DFT results

We ran PBEsol on r2SCAN geometries on vacancy-mediated migration of Be in iridium oxide (IrO2) (P42/mnm, no. 136) (Ir sublattice, paired with V_Ir, rich limits at the elemental references or the onset of spontaneous vacancy formation, other compounds not considered) (remark: the same calculation in r2SCAN missed its lab check; a structure wasn't relaxed in its final electronic state; a lower path may be missing; diffusion in real samples may be far faster) and found that its activation energy of diffusion with equilibrium vacancies (Ir-rich) is 6.66 eV and its activation energy of diffusion with equilibrium vacancies (O-rich) is 4.01 eV. When Co migration by the vacancy mechanism in Ni2Al3 (P-3m1) (on Ni's site, paired with a vacancy of Ni, rich limits set by the pure elements or spontaneous vacancies, ignoring other compounds) is calculated with RPBE on r2SCAN geometries (remark: the same calculation in r2SCAN missed its lab check; diffusion in real samples may be far faster), the activation energy of diffusion with equilibrium vacancies (Ni-rich) is 4.45 eV and the activation energy of diffusion with equilibrium vacancies (Al-rich) is 2.96 eV. We ran RPBE on r2SCAN geometries on vacancy-mediated migration of Cr in rhodium aluminide (RhAl) (Pm-3m, no. 221) (Al sublattice, paired with V_Al, rich limits at the elemental references or the onset of spontaneous vacancy formation, other compounds not considered) (remark: the same calculation in r2SCAN missed its lab check; diffusion in real samples may be far faster) and found that its activation energy of diffusion with equilibrium vacancies (Rh-rich) is 2.73 eV and its activation energy of diffusion with equilibrium vacancies (Al-rich) is 4.32 eV. We ran r2SCAN on vacancy-mediated migration of Na in Ru2Al3 (I4/mmm, no. 139) (Ru sublattice, paired with V_Ru, rich limits at the elemental references or the onset of spontaneous vacancy formation, other compounds not considered) (remark: this method missed its lab check; an upper bound; diffusion in real samples may be far faster) and found that its activation energy of diffusion with equilibrium vacancies (Ru-rich) is 5.28 eV and its activation energy of diffusion with equilibrium vacancies (Al-rich) is 3.37 eV. When vacancy-mediated migration of Bi in tungsten (W) (Im-3m, no. 229) (substitutional on the W site, paired with V_W) is calculated with PBEsol on r2SCAN geometries (remark: the same calculation in r2SCAN missed its lab check on differences between solutes), the activation energy of diffusion with equilibrium vacancies is 4.59 eV and the activation energy of diffusion at a fixed vacancy concentration is 1.18 eV. When vacancy-mediated migration of Sc in tantalum (Ta) (Im-3m, no. 229) (substitutional on the Ta site, paired with V_Ta) is calculated with RPBE on r2SCAN geometries (remark: the same calculation in r2SCAN missed its lab check on differences between solutes), the activation energy of diffusion with equilibrium vacancies is 3.16 eV and the activation energy of diffusion at a fixed vacancy concentration is 0.21 eV. We ran r2SCAN on vacancy-mediated migration of Pt in hafnium diboride (HfB2) (P6/mmm, no. 191) (Hf sublattice, paired with V_Hf, rich limits at the elemental references or the onset of spontaneous vacancy formation, other compounds not considered) (remark: this method missed its lab check; may not be converged with the cell's size; an upper bound; diffusion in real samples may be far faster) and found that its activation energy of diffusion with equilibrium vacancies (Hf-rich) is 9.01 eV and its activation energy of diffusion with equilibrium vacancies (B-rich) is 5.80 eV. We ran PBEsol on r2SCAN geometries on Zr migration by the vacancy mechanism in HfN (Fm-3m) (on Hf's site, paired with a vacancy of Hf, rich limits set by the pure elements or spontaneous vacancies, ignoring other compounds) (remark: the same calculation in r2SCAN missed its lab check; diffusion in real samples may be far faster) and found that its activation energy of diffusion with equilibrium vacancies (Hf-rich) is 6.80 eV and its activation energy of diffusion with equilibrium vacancies (N-rich) is 4.90 eV. When vacancy-mediated migration of Be in niobium (Nb) (Im-3m, no. 229) (substitutional on the Nb site, paired with V_Nb) is calculated with optB86b-vdW on r2SCAN geometries (remark: the same calculation in r2SCAN missed its lab check on differences between solutes), the activation energy of diffusion with equilibrium vacancies is 3.30 eV and the activation energy of diffusion at a fixed vacancy concentration is 0.50 eV. We ran optB86b-vdW on r2SCAN geometries on vacancy-mediated migration of Re in niobium carbide (NbC) (Fm-3m, no. 225) (Nb sublattice, paired with V_Nb, rich limits at the elemental references or the onset of spontaneous vacancy formation, other compounds not considered) (remark: the same calculation in r2SCAN missed its lab check; diffusion in real samples may be far faster) and found that its activation energy of diffusion with equilibrium vacancies (Nb-rich) is 7.80 eV and its activation energy of diffusion with equilibrium vacancies (C-rich) is 7.68 eV. When vacancy-mediated migration of Li in palladium silicide (Pd2Si) (P-62m, no. 189) (Pd sublattice, paired with V_Pd, rich limits at the elemental references or the onset of spontaneous vacancy formation, other compounds not considered) is calculated with optB86b-vdW on r2SCAN geometries (remark: the same calculation in r2SCAN missed its lab check; the whole cell distorts, so it may depend on the cell's size; diffusion in real samples may be far faster), the activation energy of diffusion with equilibrium vacancies (Pd-rich) is 2.84 eV and the activation energy of diffusion with equilibrium vacancies (Si-rich) is 1.83 eV. We ran PBEsol on r2SCAN geometries on Ti vacancy (Vac_{Ti}) diffusion in titanium disilicide (TiSi2) (Cmcm, no. 63) (self-diffusion, lattice parameters a < c < b, rich limits from the pure elements or spontaneous vacancy formation, competing phases neglected) (remark: the same calculation in r2SCAN missed its lab check; an upper bound; diffusion in real samples may be far faster) and found that its activation energy of diffusion with equilibrium vacancies (Ti-rich) is 8.67 eV and its activation energy of diffusion with equilibrium vacancies (Si-rich) is 6.65 eV. We ran r2SCAN on Zr migration by the vacancy mechanism in Ti5Si3 (P63/mcm) (on Ti's site, paired with a vacancy of Ti, rich limits set by the pure elements or spontaneous vacancies, ignoring other compounds) (remark: this method missed its lab check; a structure wasn't relaxed in its final electronic state; diffusion in real samples may be far faster) and found that its activation energy of diffusion with equilibrium vacancies (Ti-rich) is 5.78 eV and its activation energy of diffusion with equilibrium vacancies (Si-rich) is 4.48 eV. We ran optB86b-vdW on r2SCAN geometries on vacancy-mediated migration of Sb in purple plague (AuAl2) (Fm-3m, no. 225) (Al sublattice, paired with V_Al, rich limits at the elemental references or the onset of spontaneous vacancy formation, other compounds not considered) (remark: the same calculation in r2SCAN missed its lab check; diffusion in real samples may be far faster) and found that its activation energy of diffusion with equilibrium vacancies (Au-rich) is 1.51 eV and its activation energy of diffusion with equilibrium vacancies (Al-rich) is 2.17 eV. We ran RPBE on r2SCAN geometries on Ga migration by the vacancy mechanism in Ni2Si (Pnma) (on Ni's site, paired with a vacancy of Ni, axes b < a < c, rich limits set by the pure elements or spontaneous vacancies, ignoring other compounds) (remark: the same calculation in r2SCAN missed its lab check; diffusion in real samples may be far faster) and found that its activation energy of diffusion with equilibrium vacancies (Ni-rich) is 1.93 eV and its activation energy of diffusion with equilibrium vacancies (Si-rich) is 1.16 eV. When Sc migration by the vacancy mechanism in Ni3Si (Pm-3m) (starting from Sc on Ni's site and a vacancy of Ni, whose lowest pair has Sc moved to Si's site, rich limits set by the pure elements or spontaneous vacancies, ignoring other compounds) is calculated with r2SCAN (remark: this method missed its lab check; an upper bound; diffusion in real samples may be far faster), the activation energy of diffusion with equilibrium vacancies (Ni-rich) is 2.40 eV and the activation energy of diffusion with equilibrium vacancies (Si-rich) is 1.82 eV. When Ge migration by the vacancy mechanism in Ta2N (P-31m) (on Ta's site, paired with a vacancy of Ta, rich limits set by the pure elements or spontaneous vacancies, ignoring other compounds) is calculated with optB86b-vdW on r2SCAN geometries (remark: the same calculation in r2SCAN missed its lab check; diffusion in real samples may be far faster), the activation energy of diffusion with equilibrium vacancies (Ta-rich) is 5.37 eV and the activation energy of diffusion with equilibrium vacancies (N-rich) is 3.83 eV. When Be migration by the vacancy mechanism in Ti2CN (I41/amd) (an ordered alloy, on Ti's site, paired with a vacancy of Ti) is calculated with RPBE on r2SCAN geometries (remark: the same calculation in r2SCAN missed its lab check; diffusion in real samples may be far faster), the activation energy of diffusion with equilibrium vacancies (against bulk Ti) is 8.35 eV. When vacancy-mediated migration of Ta in dimolybdenum carbide (Mo2C) (Pbcn, no. 60) (replacing molybdenum, paired with a molybdenum vacancy, axes a < c < b, rich limits from the pure elements or spontaneous vacancy formation, competing compounds not considered) is calculated with RPBE on r2SCAN geometries (remark: the same calculation in r2SCAN missed its lab check; diffusion in real samples may be far faster), the activation energy of diffusion with equilibrium vacancies (Mo-rich) is 5.04 eV and the activation energy of diffusion with equilibrium vacancies (C-rich) is 4.76 eV. We ran RPBE on r2SCAN geometries on vacancy-mediated migration of Cd in niobium disilicide (NbSi2) (P6222, no. 180) (Si sublattice, paired with V_Si, rich limits at the elemental references or the onset of spontaneous vacancy formation, other compounds not considered) (remark: the same calculation in r2SCAN missed its lab check; diffusion in real samples may be far faster) and found that its activation energy of diffusion with equilibrium vacancies (Nb-rich) is 2.17 eV and its activation energy of diffusion with equilibrium vacancies (Si-rich) is 2.96 eV. We ran optB86b-vdW on r2SCAN geometries on vacancy-mediated migration of In in tantalum carbide (TaC) (Fm-3m, no. 225) (C sublattice, paired with V_C, rich limits at the elemental references or the onset of spontaneous vacancy formation, other compounds not considered) (remark: the same calculation in r2SCAN missed its lab check; diffusion in real samples may be far faster) and found that its activation energy of diffusion with equilibrium vacancies (Ta-rich) is 2.92 eV and its activation energy of diffusion with equilibrium vacancies (C-rich) is 3.52 eV. When Cd migration by the vacancy mechanism in Nb2N (P-31m) (on Nb's site, paired with a vacancy of Nb, rich limits set by the pure elements or spontaneous vacancies, ignoring other compounds) is calculated with optB86b-vdW on r2SCAN geometries (remark: the same calculation in r2SCAN missed its lab check; diffusion in real samples may be far faster), the activation energy of diffusion with equilibrium vacancies (Nb-rich) is 6.07 eV and the activation energy of diffusion with equilibrium vacancies (N-rich) is 4.49 eV. We ran optB86b-vdW on r2SCAN geometries on vacancy-mediated migration of Re in titanium trialuminide (TiAl3) (I4/mmm, no. 139) (Re_Al + V_Al start, lowest-energy pair with Re on the Ti site, rich limits from the elemental phases or spontaneous vacancy formation, competing phases ignored) (remark: the same calculation in r2SCAN missed its lab check; diffusion in real samples may be far faster) and found that its activation energy of diffusion with equilibrium vacancies (Ti-rich) is 2.63 eV and its activation energy of diffusion with equilibrium vacancies (Al-rich) is 3.17 eV. When vacancy-mediated migration of Ni in ScAl (Pm-3m, no. 221) (Al sublattice, paired with V_Al, rich limits at the elemental references or the onset of spontaneous vacancy formation, other compounds not considered) is calculated with optB86b-vdW on r2SCAN geometries (remark: the same calculation in r2SCAN missed its lab check; the whole cell distorts, so it may depend on the cell's size; diffusion in real samples may be far faster), the activation energy of diffusion with equilibrium vacancies (Sc-rich) is 2.55 eV and the activation energy of diffusion with equilibrium vacancies (Al-rich) is 3.51 eV.